First-principles data

Crystal  Symmetry  Theory  Result
Sc4Pd2Ag  R-3m  r²SCAN  states at the Fermi level per eV per atom of its element (Sc 3d) 0.86; states at the Fermi level per eV per atom of its element (Pd 4d) 0.14; states at the Fermi level per eV per atom of its element (Ag 4d) 0.10
Zr5HfC6  C2/m  HSE  theoretical band gap 0.00 eV
MoCs2C2O4S5  Pna21  HSE  theoretical band gap 2.45 eV
Pd2Zn  P-3m1  r²SCAN  electrons per atom (filled shells, Pd 4d) 9.5; band centre from the Fermi level (filled shells, Pd 4d) -2.72 eV; electrons per atom (filled shells, Zn 3d) 10; band centre from the Fermi level (filled shells, Zn 3d) -7.13 eV
marcasite-type nickel diselenide  Pnnm  r2SCAN shifted to the HSE06 gap  refractive index at long wavelengths 3.73; electronic permittivity 13.9; refractive index at 589 nm 4.82; birefringence at long wavelengths 0.317; birefringence at 589 nm 0.640; onset of direct absorption at 1 per μm 1.79 eV
C14H18Br2N2S2  P-1  r2SCAN+rVV10  formation energy -0.06 eV/atom
Pt2Ba3Sb3  Cmcm  r2SCAN+rVV10  reflectance (450 nm) 36 %; reflectance (550 nm) 42 %; reflectance (633 nm) 43 %; reflectance (650 nm) 43 %
Pd5TaMg4  P4/mmm  r²SCAN  states at the Fermi level 0.36 per eV per atom